* strontium lutetium iron oxide Sr₂LuFeO₆ in Fm3̄m: LAK formation energy -2.77 eV per atom
* cesium copper phosphide CsCu₂P in I4₁/amd, at 0.5 GPa: hybrid DFT (HSE06) (remark: doubtful) hole mass (harmonic mean over directions) 0.864 m_e
* KBa₂O₆I in Fm3̄m: DFT (r2SCAN) calculated smallest direct gap 3.315 eV
* platinum nickel germanide PtNi₂Ge₄ in R3̄m: r2SCAN+rVV10 density of states within about 0.2 eV of the Fermi level 0.314 states/eV per atom